Computed values

Compound, Space group, Case, Method, Result
Co3AuSb12, R-3, -, r2SCAN, density of states within about 0.4 eV of the Fermi energy 0.419 states/eV per atom
CaCuPtGe₂, I4̄m2, -, optB88-vdW, density of states within about 0.4 eV of the Fermi energy 0.444 states/eV per atom
CaTiSb₂, R3̄m, "gallium replacing titanium, 1 out of 7", BEEF-vdW, density of states within about 0.4 eV of the Fermi energy 0.475 states/eV per atom
Fe₃Co₂Pt₃Ni₄, Pm, "neutral platinum monovacancy (next to 3 Co, 4 Fe, 1 Ni and 4 Pt), supercell size: 24 atoms", WC, density of states within about 0.4 eV of the Fermi energy 0.876 states/eV per atom; spin polarisation near the Fermi level -51.64 %; net μ_spin per cell 31.4 Bohr magnetons; maximum local spin moment 2.944 Bohr magnetons